| compound | symmetry | method | result |
|---|---|---|---|
| monoclinic CH8BeF4LiNO | P21/c | r²SCAN+rVV10 | mean force-constant self-term for F 138 N/m |
| Ba2MnNbO6 | I4/mmm | r²SCAN+U | mean force-constant self-term for Ba 117 N/m; mean force-constant self-term for Mn 270 N/m; mean force-constant self-term for Nb 425 N/m; mean force-constant self-term for O 165 N/m |
| monoclinic Ca2Pd2In | C2/c | r2SCAN | mean force-constant self-term for Ca 56 N/m; mean force-constant self-term for Pd 81 N/m; mean force-constant self-term for In 104 N/m |
| cubic Ca8N4S | F-43m | r2SCAN | mean force-constant self-term for Ca 110 N/m; mean force-constant self-term for N 106 N/m; mean force-constant self-term for S 103 N/m |
| trigonal V2O2(CN2) | P-3m1 | r2SCAN | mean force-constant self-term for V 294 N/m; mean force-constant self-term for C 869 N/m; mean force-constant self-term for O 273 N/m; mean force-constant self-term for N 492 N/m |
| BaCuF5 | Immm | r2SCAN | mean force-constant self-term for Ba 72 N/m; mean force-constant self-term for Cu 527 N/m; mean force-constant self-term for F 124 N/m |
| triclinic C7H10O5 | P1 | r²SCAN+rVV10 | mean force-constant self-term for C 799 N/m; mean force-constant self-term for H 230 N/m; mean force-constant self-term for O 470 N/m |
| orthorhombic HoNiC2 | Amm2 | r2SCAN | mean force-constant self-term for Ho 150 N/m; mean force-constant self-term for Ni 239 N/m; mean force-constant self-term for C 343 N/m |
| triclinic Mg2ScMoO6 | P1 | r²SCAN+U | mean force-constant self-term for Mg 165 N/m; mean force-constant self-term for Sc 260 N/m; mean force-constant self-term for Mo 524 N/m; mean force-constant self-term for O 206 N/m |
| sarcopside ferrous phosphate | - | r²SCAN+U | mean force-constant self-term for Fe 156 N/m; mean force-constant self-term for P 985 N/m; mean force-constant self-term for O 330 N/m |
| orthorhombic beryllium aluminate | Pnma | r2SCAN | mean force-constant self-term for Be 294 N/m; mean force-constant self-term for Al 344 N/m; mean force-constant self-term for O 314 N/m |
| tetragonal AgAlGeSe4 | I-4 | r²SCAN+rVV10 | mean force-constant self-term for Ag 54 N/m; mean force-constant self-term for Al 172 N/m; mean force-constant self-term for Ge 209 N/m; mean force-constant self-term for Se 133 N/m |
| orthorhombic RbPSe2S | Immm | r²SCAN+rVV10 | mean force-constant self-term for Rb 24 N/m; mean force-constant self-term for P 316 N/m; mean force-constant self-term for Se 119 N/m; mean force-constant self-term for S 144 N/m |
| cubic Co21Ge2B6 | Fm-3m | r2SCAN | mean force-constant self-term for Co 188 N/m; mean force-constant self-term for Ge 129 N/m; mean force-constant self-term for B 176 N/m |
| spinel CdFe2O4 | Fd-3m | r²SCAN+U | mean force-constant self-term for Cd 166 N/m; mean force-constant self-term for Fe 219 N/m; mean force-constant self-term for O 185 N/m |
| La3Cu3Sb4 | I-43d | r2SCAN | mean force-constant self-term for La 103 N/m; mean force-constant self-term for Cu 67 N/m; mean force-constant self-term for Sb 104 N/m |
| orthorhombic cesium 5-azidotetrazolate | P212121 | r2SCAN | mean force-constant self-term for Cs 26 N/m; mean force-constant self-term for C 814 N/m; mean force-constant self-term for N 644 N/m |
| monoclinic Tl2PaI2Cl4 | C2/m | r²SCAN+rVV10 | mean force-constant self-term for Tl 17 N/m; mean force-constant self-term for Pa 224 N/m; mean force-constant self-term for I 44 N/m; mean force-constant self-term for Cl 60 N/m |
| trigonal SrVTeO6 | P312 | r2SCAN | mean force-constant self-term for Sr 88 N/m; mean force-constant self-term for V 381 N/m; mean force-constant self-term for Te 706 N/m; mean force-constant self-term for O 222 N/m |
| hexagonal La3BeSbS7 | P63 | r2SCAN | mean force-constant self-term for La 104 N/m; mean force-constant self-term for Be 101 N/m; mean force-constant self-term for Sb 160 N/m; mean force-constant self-term for S 94 N/m |
| hexagonal Sc2O2Se | P63/mmc | r2SCAN | mean force-constant self-term for Sc 202 N/m; mean force-constant self-term for O 179 N/m; mean force-constant self-term for Se 135 N/m |
| orthorhombic BaH2TeO2F4 | Pmn21 | r2SCAN | mean force-constant self-term for Ba 95 N/m; mean force-constant self-term for H 259 N/m; mean force-constant self-term for Te 427 N/m; mean force-constant self-term for O 395 N/m; mean force-constant self-term for F 82 N/m |
| monoclinic silver thiocyanate | - | r2SCAN | mean force-constant self-term for Ag 68 N/m; mean force-constant self-term for C 771 N/m; mean force-constant self-term for N 635 N/m; mean force-constant self-term for S 223 N/m |
| LuMnO3 | Pnma | r²SCAN+U | mean force-constant self-term for Lu 219 N/m; mean force-constant self-term for Mn 338 N/m; mean force-constant self-term for O 186 N/m |